{"formula": "GaBN2", "sg": "No. 156", "xc": "DFT (PBEsol)", "electron effective mass [m_e]": 0.38}
{"formula": "Al3PAs2", "sg": "No. 119", "xc": "WC", "remark": "doubtful", "electron effective mass [m_e]": 0.32}
{"formula": "Ga2SiO5", "sg": "No. 62", "xc": "DFT-LDA", "electron effective mass [m_e]": 0.34}
{"formula": "TaVO5", "sg": "P21/m", "case": "-1% uniaxial strain along [100]", "xc": "DFT (r2SCAN)", "remark": "doubtful: the cell's symmetry or starting geometry may have kept it from a lower structure", "electron effective mass [m_e]": 4.51}
{"formula": "PbGeSTe", "sg": "R3m", "xc": "DFT (PBEsol)", "electron effective mass [m_e]": 0.14}
{"formula": "MnCl2", "sg": "C2/m", "xc": "rev-vdW-DF2", "remark": "doubtful", "electron effective mass [m_e]": 2.26}
{"formula": "HfGeO4", "sg": "No. 119", "xc": "DFT-LDA", "electron effective mass [m_e]": 0.52}
{"formula": "KSrHfBiO6", "sg": "No. 216", "case": "+2.25% biaxial strain in the (001) plane", "xc": "DFT (r2SCAN)", "remark": "doubtful", "electron effective mass [m_e]": 0.35}
{"formula": "PbSnI4", "sg": "R-3m", "xc": "r2SCAN+rVV10", "electron effective mass [m_e]": 0.36}
{"formula": "Sc2InAlN4", "sg": "No. 8", "xc": "DFT (PBE)", "electron effective mass [m_e]": 0.53}
{"formula": "Hf3ZrO8", "sg": "No. 1", "case": "+1.5% shear strain between [010] and [001]", "xc": "DFT (PBEsol)", "electron effective mass [m_e]": 1.34}
{"formula": "RbAgO", "sg": "I4/mmm", "xc": "DFT (PBEsol)", "electron effective mass [m_e]": 0.50}
{"formula": "ZrTi3O8", "sg": "No. 65", "case": "+4.5% shear strain between [100] and [010]", "xc": "r2SCAN+D3(BJ)-ATM", "electron effective mass [m_e]": 1.03}
{"formula": "ScGa2AlO6", "sg": "No. 146", "xc": "DFT (PBE)", "electron effective mass [m_e]": 0.38}
{"formula": "MnCd4S5", "sg": "No. 156", "xc": "DFT (PBE)", "electron effective mass [m_e]": 0.11}
{"formula": "SrTi2GeO6", "sg": "No. 123", "case": "at 4 GPa", "xc": "DFT (PBEsol)", "remark": "doubtful", "electron effective mass [m_e]": 0.56}
{"formula": "PbGeBr4", "sg": "C2/m", "xc": "WC", "remark": "doubtful", "electron effective mass [m_e]": 0.34}
{"formula": "HfGeSi2O8", "sg": "No. 143", "xc": "DFT (r2SCAN)", "electron effective mass [m_e]": 0.61}
{"formula": "SO2", "sg": "No. 92", "xc": "r2SCAN+D3(BJ)", "electron effective mass [m_e]": 3.47}
{"formula": "ZnSnO2", "sg": "No. 99", "xc": "LAK", "electron effective mass [m_e]": 0.53}
{"formula": "KScHf2O6", "sg": "No. 38", "xc": "DFT (r2SCAN)", "remark": "doubtful", "electron effective mass [m_e]": 2.27}
{"formula": "tetragonal BaTiO3", "xc": "LAK", "electron effective mass [m_e]": 0.72, "observed": "electron mass 6.5 m_e"}
{"formula": "Nb2O5", "sg": "No. 55", "case": "+1% uniaxial strain along [010]", "xc": "revTPSS", "electron effective mass [m_e]": 1.02, "observed": "unstrained Nb2O5 (phase not stated): electron mass 3 m_e (density-of-states)"}
{"formula": "InGaN2", "sg": "P3m1", "case": "-1.5% biaxial strain in the (11-20) plane", "xc": "AM05", "electron effective mass [m_e]": 0.07}